First-principles data

LaOsI in P-3m1
functional: r2SCAN+rVV10
magnetic moment per atom: 0.00 Bohr magnetons per atom

K8(BO3)2(O2) in C2/m
functional: r2SCAN+rVV10
density ρ: 2.42 g/cm^3
energy relative to competing phases: 48 meV per atom
cohesive energy of the solid: 4.27 eV/atom

Hf2N2S in P-3m1
functional: HSE06
theoretical minimum vertical gap between the valence and conduction bands: 3.01 eV

RuAs2O6 in P-31m
functional: r²SCAN
r2SCAN high-frequency relative permittivity: 6.62

Ca3Y5P4 in R-3m
functional: r²SCAN
enthalpy of formation: -1.23 eV/atom

InGaO3 in Ibca
functional: r²SCAN
static relative permittivity ε_s entering the polaron model: 13.4

Cs2NaSbF6 in Fm-3m
functional: HSE06
theoretical E_g: 5.48 eV

NbVAs in P-62m
functional: r²SCAN
transport spin polarisation P_t (negative for minority spin): 0.0 %
smallest unscreened plasma frequency for any polarisation direction: 1.64 eV
largest principal plasma frequency: 2.24 eV
ρ × λ: 33.3 10⁻¹⁶ Ω m²
product of bulk resistivity and mean free path along the most favourable axis: 22.2 10⁻¹⁶ Ω m²
product of bulk resistivity and mean free path along the least favourable axis: 44.5 10⁻¹⁶ Ω m²